an optimally tuned hybrid (PBE-based, with a spin-orbit correction) gives BaBe₂(BO₃)₂ (Fddd, No. 70) a computed excess of the least direct gap over the band gap, by the optimally tuned hybrid of 0.15 eV.

an optimally tuned hybrid (PBE-based, with a spin-orbit correction) predicts that Cs₂LiScI₆ (Fm3̄m, No. 225) has a computed excess of the least direct gap over the band gap, by the optimally tuned hybrid of 0.00 eV.

an optimally tuned hybrid (PBE-based, with a spin-orbit correction) gives In2Si2O7 (C2/m) a computed excess of the least direct gap over the band gap, by the optimally tuned hybrid of 0.10 eV.

an optimally tuned hybrid (PBE-based) predicts that SiBPO₆ (P2₁2₁2₁, No. 19) has a computed excess of the least direct gap over the band gap, by the optimally tuned hybrid of 0.00 eV, a tuned share of exact exchange at short range of 39.1 % and a spread of the Wannier function that it's tuned on of 1.18 Å².

an optimally tuned hybrid (PBE-based, with a spin-orbit correction) predicts that Hg₂SiO₄ (P4₂/n, No. 86) has a computed excess of the least direct gap over the band gap, by the optimally tuned hybrid of 0.20 eV.

an optimally tuned hybrid (PBE-based, with a spin-orbit correction) predicts that CsAlH₂ (Cmcm, No. 63) has a computed excess of the least direct gap over the band gap, by the optimally tuned hybrid of 0.00 eV.

an optimally tuned hybrid (PBE-based, with a spin-orbit correction) predicts that LiInP2Se6 (P-31c) has a computed excess of the least direct gap over the band gap, by the optimally tuned hybrid of 0.19 eV.

an optimally tuned hybrid (PBE-based, with a spin-orbit correction) gives Ba₂LuO₃Br (P4/nmm, No. 129) a computed excess of the least direct gap over the band gap, by the optimally tuned hybrid of 0.00 eV.

an optimally tuned hybrid (PBE-based, with a spin-orbit correction) predicts that Ca₄SeS₃ (Cmmm, No. 65) has a computed excess of the least direct gap over the band gap, by the optimally tuned hybrid of 0.00 eV.

an optimally tuned hybrid (PBE-based, with a spin-orbit correction) gives Rb2K4O3 (C2/m) a computed excess of the least direct gap over the band gap, by the optimally tuned hybrid of 0.15 eV.

an optimally tuned hybrid (PBE-based) predicts that K₄Al₃Si₃O₁₂Cl (P4̄3n, No. 218) has a computed excess of the least direct gap over the band gap, by the optimally tuned hybrid of 0.00 eV, a tuned share of exact exchange at short range of 54.6 % and a spread of the Wannier function that it's tuned on of 1.44 Å².

an optimally tuned hybrid (PBE-based) predicts that BeCO₃ (P3₁21, No. 152) has a computed excess of the least direct gap over the band gap, by the optimally tuned hybrid of 0.15 eV, a tuned share of exact exchange at short range of 37.5 % and a spread of the Wannier function that it's tuned on of 2.01 Å².